Simulation summary

| Crystal | System | Theory | Remark | Result |
|---|---|---|---|---|
| amorphous SiO2 with 4.1 OH/nm² | reaction Mo(CO)6 → Mo(CO)5* + CO at a full inhibitor layer of butyltrihydroxysilane (bound by Si(nBu)(OH)3 + H* → SiC4H11O2* + H2O; 2.8 per nm²), slab cell with a surface area of 1.45 nm² | HSE06-D3(BJ)//r2SCAN+rVV10 | not checked against measurements; from a constrained structure, not a true saddle; one patch of a glass that a learned potential made; the slab has a lower form | apparent activation energy relative to the separated reactants 1.19 eV; barrier height measured from the adsorbed state 1.90 eV; change in transition-state energy due to the inhibitor (inhibited − uninhibited, most favorable site on each) 0.93 eV |
| bare Cu(111) | reaction Zr(NMe2)4 → Zr(NMe2)3* + NMe2* (Zr(NMe2)4 = tetrakis(dimethylamido)zirconium) at a full inhibitor layer of butanethiol (bound by BuSH → C4H9S* + ½ H2; 6.1 per nm²), less one molecule per cell,, 1.48 nm² cell | optB88-vdW//r2SCAN+rVV10 | not checked against measurements; a higher saddle may lie on the way; a surface atom is drawn up, over an unknown barrier; an unconfirmed saddle | apparent activation energy relative to the separated reactants 2.57 eV; barrier height measured from the adsorbed state 3.48 eV; change in transition-state energy due to the inhibitor (inhibited − uninhibited, most favorable site on each) 3.65 eV |
| amorphous Si3N4 with 4.3 NH2 and 4.3 NH per 100 Å² of surface | reaction N-H* + Hf(OtBu)4 → N-Hf(OtBu)3* + tBuOH (Hf(OtBu)4 = tetrakis(tert-butoxo)hafnium) at a full inhibitor layer of acetylacetone (enol) (bound by Hacac + NH2* → C5H7O2* + NH3; 3.4 per nm²), slab cell with a surface area of 1.16 nm² | HSE06-D3(BJ)//r2SCAN+rVV10 | not checked against measurements; from a constrained structure, not a true saddle; its edge-sharing tetrahedra may be unusually reactive; one patch of a glass that a learned potential made; other bonds change too; the slab has a lower form | apparent activation energy relative to the separated reactants 7.56 eV; change in transition-state energy due to the inhibitor (inhibited − uninhibited, most favorable site on each) 8.57 eV |
| carbon-doped oxide (SiCOH) with one CH3 per Si (amorphous Si22C22O33H66 model) | reaction Si-O + HCl → Si-Cl + H-O of one molecule with one Si-O bond, single typical site: bond length 1.63 Å, Si under attack with 3 O and 1 C neighbors, departing O with 2 Si neighbors and a bond angle of 145° | PBE0-D3(BJ) on r2SCAN+rVV10 geometries | barely checked against measurements; the glass is a bond-switching model; probably about 0.2 eV too low, to judge by coupled cluster on molecules | transition-state energy relative to the gas-phase molecule and pristine glass 1.33 eV; activation energy relative to the molecule's lowest-energy state next to the bond 1.82 eV |
| clean (100) surface of TiN | reaction [C5H4N]* + Ru(dmbd)(CO)3 → [C5H4N]Ru(dmbd)(CO)2* + CO (Ru(dmbd)(CO)3 = tricarbonyl(2,3-dimethylbutadiene)ruthenium) at a full inhibitor layer of pyridine (bound by pyridine → C5H4N* + ½ H2; 4.5 per nm²), less one molecule per cell,, slab cell with a surface area of 1.78 nm² | r2SCAN+rVV10 | not checked against measurements; from a constrained structure, not a true saddle | apparent activation energy relative to the separated reactants 3.57 eV |
| amorphous HfO2 with 6.7 OH/nm² | reaction O-H* + Ru(EtCp)2 → O-Ru(EtCp)* + EtCpH (Ru(EtCp)2 = bis(ethylcyclopentadienyl)ruthenium) at a full inhibitor layer of (dimethylamino)trimethylsilane (bound by SiMe3(NMe2) + H* → SiC3H9* + C2H7N; 2.5 per nm²), slab cell with a surface area of 1.19 nm² | ωB97M-V//r2SCAN+rVV10 | not checked against measurements; an unconfirmed saddle; one patch of a glass that a learned potential made | apparent activation energy relative to the separated reactants 2.27 eV; barrier height measured from the adsorbed state 3.32 eV; change in transition-state energy due to the inhibitor (inhibited − uninhibited, most favorable site on each) 1.36 eV |
| amorphous MoO3 with 4.1 OH per nm² (a model of molybdenum's native oxide) | reaction OH* + Hacac → acac* + H2O (Hacac = acetylacetone (enol)), 1.46 nm² cell | rev-vdW-DF2//r2SCAN+rVV10 | r2SCAN+rVV10 missed its lab check on barriers; one patch of a glass that a learned potential made | apparent activation energy relative to the separated reactants -0.43 eV |
| bare Ru(0001) | reaction [C4H11O3P]* + Ru(dmbd)(CO)3 → [C4H11O3P]Ru(dmbd)(CO)2* + CO (Ru(dmbd)(CO)3 = tricarbonyl(2,3-dimethylbutadiene)ruthenium) at a full inhibitor layer of butylphosphonic acid (bound by BuPO3H2 → PC4H10O3* + ½ H2; 5.7 per nm²), 1.57 nm² cell | optB88-vdW//r2SCAN+rVV10 | not checked against measurements; from a constrained structure, not a true saddle; the reference layer relaxed to a lower form | apparent activation energy relative to the separated reactants 6.33 eV; barrier height measured from the adsorbed state 7.00 eV |
| amorphous Ta2O5 with 4.7 OH per nm² | reaction O-H* + Ru(EtCp)2 → O-Ru(EtCp)* + EtCpH (Ru(EtCp)2 = bis(ethylcyclopentadienyl)ruthenium) at a full inhibitor layer of acetylacetone (enol) (bound by Hacac + OH* → C5H7O2* + H2O; 3.1 per nm²), less one molecule per cell,, 1.27 nm² cell | HSE06-D3(BJ)//r2SCAN+rVV10 | not checked against measurements; a lower path may exist; one patch of a glass that a learned potential made; the slab has a lower form | apparent activation energy relative to the separated reactants 1.39 eV; barrier height measured from the adsorbed state 2.59 eV; change in transition-state energy due to the inhibitor (inhibited − uninhibited, most favorable site on each) 1.30 eV |
| bare W(110) | reaction HfCp(NMe2)3 → C11H22HfN3* + H* (by C-H scission; HfCp(NMe2)3 = (cyclopentadienyl)tris(dimethylamido)hafnium) at a full inhibitor layer of iodoethane (bound by EtI → C2H4* + I* + ½ H2; 2.7 per nm²), less one molecule per cell,, 1.48 nm² cell | rev-vdW-DF2//r2SCAN+rVV10 | not checked against measurements; an unconfirmed saddle; the inhibitors move aside, over an unknown barrier; the reference layer relaxed to a lower form | apparent activation energy relative to the separated reactants -0.40 eV; barrier height measured from the adsorbed state 0.69 eV; change in transition-state energy due to the inhibitor (inhibited − uninhibited, most favorable site on each) 2.26 eV |
| bare Pt(111) | reaction [C4H9S]* + HfCl4 → Cl* + [C4H9S]HfCl3 at a full inhibitor layer of butanethiol (bound by BuSH → C4H9S* + ½ H2; 5.4 per nm²), 1.67 nm² cell | r2SCAN+rVV10 | not checked against measurements; from a constrained structure, not a true saddle; the products lie above the transition state | apparent activation energy relative to the separated reactants 1.13 eV |
| adsorbate-free α-Al2O3(0001) surface | reaction CCTBA → CO* + C11H10Co2O5* (dissociative adsorption), lateral cell area of 1.37 nm² | RPBE//r2SCAN+rVV10 | r2SCAN+rVV10 missed its lab check on barriers; a lower path may exist | TS energy vs. separated reactants 2.26 eV; reverse barrier -0.27 eV |